Computed values

HSE06 gives the Sn_{Hf}–Sn_{Hf} center in monoclinic HfO₂ (charge -1, spin 1/2, about C1 symmetry, nucleus: Sn with 6 O at 2.06 to 2.43 Å, part of the defect and with the most spin) (remark: this charge is never the stable one) a local spin population from Voronoi analysis of 0.407 electrons, an integrated s spin density inside the atomic PAW sphere of 0.515 electrons, a p contribution to the site's PAW-sphere spin magnetisation of 0.046 electrons, a d-orbital spin population in the atom's PAW sphere of -0.003 electrons and a f-electron spin density integrated over the atomic PAW sphere of 0.002 electrons.